Computed values

According to PBEsol, a (001)-oriented Cu1 Sb1 Te1 surface (space group Pnma) (9.0 Å thick film) has a work function Φ of 4.69 eV.
At the HSE06 level, a neutral Pt-on-Rh antisite in PtRh2S4 (space group I41/amd) (28-atom cell, from the pure elements) (remark: doubtful: it includes the strain energy of another functional's geometry) shows an energy of formation of 0.40 eV.